Simulation summary

formula  system  method  remark  result
clean m-HfO2(-111)  surface O atom (bonded to 2 Hf, and to Si of the adsorbate; level with the adsorbate-free surface's top heavy atom) beside intact adsorbed SiF4, areal coverage of 0.76 per square nanometer  r2SCAN ΔSCF on r2SCAN+rVV10 geometries  its lab check passed, but had no case like this; at best metastable, as a reacted form is lower  core-level O 1s binding energy (from the vacuum level of the adsorbate-free surface, calibrated to one measured line) 536.35 eV; core-level O 1s binding-energy shift (relative to the substrate's own line) 0.86 eV; initial-state part of the O 1s shift (relative to the substrate's own line) -0.04 eV; final-state (screening) part of the O 1s shift (relative to the substrate's own line) 0.90 eV
α-cristobalite SiO2(101) with 4.9 single silanols per nm²  O atom (in C5H5MgO3; bonded to 2 O) of the adsorbed product of the step O-Mg(C5H5)* + O3 → O-Mg(C5H5O3)* (earlier: MgCp2 binds at O-H and loses Cp as CpH), coverage 0.61 per nm²  PBEsol ΔSCF on r2SCAN+rVV10 geometries  its lab check passed, but had no case like this; the product may have lower forms; less sure, as electrons probably drifted into a level that the hole pulls down  core-level O 1s binding energy (from the vacuum level of the adsorbate-free surface, calibrated to one measured line) 539.39 eV; core-level O 1s binding-energy shift (relative to the substrate's own line) 1.45 eV
ZrO2(-111) (monoclinic, hydroxylated, bridging OH at 4.5 nm⁻²)  surface O atom (bonded to Zr, and to Hf of the adsorbate; 0.6 Å above the adsorbate-free surface's top heavy atom) beside the adsorbed product of the step O-H* + O-Hf(NMe2)3* → (O)2Hf(NMe2)2* + HNMe2 (earlier: Hf(NMe2)4 binds at O-H and loses NMe2 as HNMe2), areal coverage of 0.75 per square nanometer  r2SCAN ΔSCF on r2SCAN+rVV10 geometries  its lab check passed, but had no case like this; the product may have lower forms  core-level O 1s binding energy (from the vacuum level of the adsorbate-free surface, calibrated to one measured line) 533.57 eV; core-level O 1s binding-energy shift (relative to the substrate's own line) -1.09 eV; initial-state part of the O 1s shift (relative to the substrate's own line) -1.15 eV; final-state (screening) part of the O 1s shift (relative to the substrate's own line) 0.06 eV
hydroxyl-terminated α-Al2O3(0001) at a bridging OH coverage of 15.3 nm⁻²  surface O atom (bonded to 2 Al, and to In of the adsorbate; level with the adsorbate-free surface's top heavy atom; one of 2 alike) beside the adsorbed product of the step O-H* + O-InMe2* → (O)2InMe* + CH4 (earlier: InMe3 binds at O-H and loses Me as CH4), areal coverage of 0.73 per square nanometer  HSE06 ΔSCF on r2SCAN+rVV10 geometries  its lab check passed, but had no case like this; the product may have lower forms  core-level O 1s binding energy (from the vacuum level of the adsorbate-free surface, calibrated to one measured line) 533.53 eV; core-level O 1s binding-energy shift (relative to the substrate's own line) -0.63 eV
hydroxylated wurtzite ZnO(0001) (5.6 bridging OH/nm²)  surface O atom (bonded to H and 2 Zn; donating an H bond to O; 0.2 Å above the adsorbate-free surface's top heavy atom; one of 2 alike) beside intact adsorbed N2H4, areal coverage of 0.92 per square nanometer  r2SCAN ΔSCF on r2SCAN+rVV10 geometries  the slab has an unscreened polarization field; the slab's own field lowers the top's lines by roughly 0.2 eV against the substrate's; a bond of the surface opens  core-level O 1s binding energy (from the vacuum level of the adsorbate-free surface, calibrated to one measured line) 534.03 eV; core-level O 1s binding-energy shift (relative to the substrate's own line) 0.76 eV; initial-state part of the O 1s shift (relative to the substrate's own line) -0.16 eV